Simulation summary

compound	system	functional	remark	result
amorphous oxide of In and Zn in the atomic ratio 2:1	O atom (bonded to 2 In and 2 Zn; 3.20 Å from the defect) at an O vacancy holding two H (charge 0; as two H on metals; the missing O was bonded to 4 In; nearest metals In at 2.1 Å, In at 2.3 Å, In at 2.4 Å, In at 2.8 Å and Zn at 3.7 Å)	LAK on r2SCAN geometries	such values missed their lab check; a learned potential made the glass	C_Q(¹⁷O) -1.93 MHz
amorphous oxide of In and Zn in the atomic ratio 1:5	O atom (neighbours Zn at 1.91 Å (which has 3 O), Zn at 2.07 Å (4 O), Zn at 2.14 Å (4 O), In at 2.14 Å (5 O); 2.35 Å from the defect) at an O vacancy (charge +2; the missing O was bonded to 1 In and 3 Zn; nearest metals Zn at 1.7 Å, Zn at 1.9 Å, Zn at 2.5 Å, In at 2.7 Å and Zn at 3.3 Å), convolved with a 1 eV broadening function, energies calibrated on the observed peak of ZnO	r2SCAN with half a core hole	such values missed their lab check; a learned potential made the glass; includes a lasting rearrangement of the glass	O K-edge absorption onset at a cross section of 0.25 Mb 531.59 eV; normalized first moment of the O K-edge XAS spectrum over 528–548 eV 538.39 eV; X-ray absorption peak energy Ep (O K edge, 1st of 3 peaks) 533.5 eV; energy of the 2nd of 3 peaks in the O K-edge XANES 535.1 eV; hν at O K-edge XAS peak 3 of 3 543.8 eV